First-principles data

According to ωB97M-V//r2SCAN+rVV10, O2 adsorbate on As–S-paired GaAs(100)-(2×2) (molecular adsorption, coverage 0.78 nm⁻²) (remark: not checked against measurements; at best metastable, as a reacted form is lower in r2SCAN+rVV10; a bond of the surface opens) has an E_ad (negative values indicate attraction to the surface) of -1.24 eV.

According to r2SCAN+rVV10//rev-vdW-DF2, SiH3Cl adsorbed on the CO-precovered Si-terminated NiSi2(111) surface (7.8 CO/nm²) (cell cross-section 1.15 nm^2) (remark: the same calculation in rev-vdW-DF2 missed its lab check on clean surfaces; the surface itself rearranges; the layer rearranges into a lower form than its reference; an adsorbed state may be short-lived; the layer has a lower arrangement that the search missed; the layer is metastable) has an adsorption energy, with more negative values meaning stronger binding of -0.40 eV and an adsorption energy relative to that on the clean surface (positive = destabilized) of -0.10 eV.

According to rev-vdW-DF2, MoOCl3 adsorbed on Mo(110) already carrying 3.6 C2H5 adsorbates per square nanometre (cell cross-section 1.12 nm^2) (remark: this method missed its lab check on clean surfaces; it may split as it lands) has an adsorption energy, with more negative values meaning stronger binding of -4.39 eV.

At the optB88-vdW//rev-vdW-DF2 level, AlH(CH3)2 adsorbed on Al/Rh-terminated RhAl(110) precovered with 5.9 Cl per nm² (1.01 nm² cell) (remark: the same calculation in rev-vdW-DF2 missed its lab check on clean surfaces; a bond is so stretched that an adsorbate may be little more than its pieces; the layer rearranges into a higher form than its reference, and a lower one may exist; it may split as it lands) shows an adsorption energy, with more negative values meaning stronger binding of -2.10 eV and an adsorption energy relative to that on the clean surface (positive = destabilized) of 0.26 eV.

According to rev-vdW-DF2, SiH2I2 adsorbed on Co/Si-terminated CoSi(100) precovered with 8.5 Cl per nm² (1.17 nm² cell) (remark: this method missed its lab check on clean surfaces; the surface itself rearranges; it may split as it lands) has an adsorption energy, with more negative values meaning stronger binding of -0.41 eV.

At the rev-vdW-DF2 level, TMIn on the bare TaC(100) surface (molecular adsorption, coverage 0.78 nm⁻²) (remark: the same calculation in r2SCAN+rVV10 missed its lab check) shows an E_ad (negative values indicate attraction to the surface) of -1.27 eV.

At the r2SCAN+rVV10//rev-vdW-DF2 level, SiCl2 adsorbed on Si-terminated Mo3Si(110) precovered with 11.8 O per nm² (1.35 nm² cell) (remark: the same calculation in rev-vdW-DF2 missed its lab check on clean surfaces; the surface itself rearranges; the layer rearranges into a higher form than its reference, and a lower one may exist; the layer has a lower arrangement that the search missed) shows an adsorption energy, with more negative values meaning stronger binding of -2.32 eV and an adsorption energy relative to that on the clean surface (positive = destabilized) of 0.36 eV.

At the r2SCAN+rVV10 level, NF3 adsorbed on bare hexagonal La2O3(0001) (coverage 0.83 per nm², intact) (remark: not checked against measurements; at best metastable, as a reacted form is lower in r2SCAN+rVV10) shows an E_ad (negative values indicate attraction to the surface) of -0.33 eV.

According to RPBE-D3//r2SCAN+rVV10, O2 on clean GaSb(110) (molecular adsorption, coverage 0.63 nm⁻²) (remark: the same calculation in r2SCAN+rVV10 missed its lab check; a bond of the surface opens) has an E_ad (negative values indicate attraction to the surface) of -1.23 eV.

At the r2SCAN+rVV10//rev-vdW-DF2 level, SiH3N(CH3)2 on Ni/Si-terminated NiSi(111) with 0.6 iPr-dad nm⁻² preadsorbed (1.54 nm² cell, iPr-dad: 1,4-diisopropyl-1,4-diazabutadiene) (remark: the same calculation in rev-vdW-DF2 missed its lab check on clean surfaces; an adsorbed state may be short-lived) shows an adsorption energy, with more negative values meaning stronger binding of -1.53 eV.

At the rev-vdW-DF2 level, TiCpCl3 adsorbed on Al-terminated Al3Ti(110) precovered with 17.1 H per nm² (cell cross-section 1.4 nm^2) (remark: this method missed its lab check on clean surfaces; the layer rearranges into a higher form than its reference, and a lower one may exist; the search may have missed a lower arrangement of the layer) shows an adsorption energy, with more negative values meaning stronger binding of -1.11 eV and an adsorption energy relative to that on the clean surface (positive = destabilized) of -0.19 eV.

At the ωB97M-V//r2SCAN+rVV10 level, SiH2Cl2/F-covered AlN(0001), 3 F per 4 top Al (molecular adsorption, coverage 1.00 nm⁻²) (remark: not checked against measurements; the slab has an unscreened polarization field; at best metastable, as a reacted form is lower in r2SCAN+rVV10; a bond of the surface opens) shows an E_ad (negative values indicate attraction to the surface) of -1.44 eV.

According to optB88-vdW//rev-vdW-DF2, H2 adsorbed on Al-terminated γ-TiAl(110) precovered with 4.4 N(CH3)2 per nm² (cell cross-section 1.37 nm^2) (remark: the same calculation in rev-vdW-DF2 missed its lab check on clean surfaces) has an adsorption energy, with more negative values meaning stronger binding of -0.11 eV and an adsorption energy relative to that on the clean surface (positive = destabilized) of -0.05 eV.

According to rev-vdW-DF2//r2SCAN+rVV10, C2H4 adsorbed on fluorinated bixbyite Y2O3(111) with 3.1 bridging F per nm² (molecular adsorption, coverage 0.52 nm⁻²) (remark: not checked against measurements) has an E_ad (negative values indicate attraction to the surface) of -0.48 eV.

According to RPBE//rev-vdW-DF2, SiHCl3 adsorbed on a silicon-terminated NbSi2(10-12) slab precovered with 5.2 iodine atoms per nm² (cell cross-section 1.53 nm^2) (remark: the same calculation in rev-vdW-DF2 missed its lab check on clean surfaces; the surface itself rearranges) has an adsorption energy, with more negative values meaning stronger binding of 0.33 eV.

According to r2SCAN+rVV10//rev-vdW-DF2, Ni(PF3)4 adsorbed on Al/Ni-terminated NiAl(110) precovered with 7.3 CH3 per nm² (1.64 nm² cell) (remark: the same calculation in rev-vdW-DF2 missed its lab check on clean surfaces) has an adsorption energy, with more negative values meaning stronger binding of -0.68 eV and an adsorption energy relative to that on the clean surface (positive = destabilized) of -0.16 eV.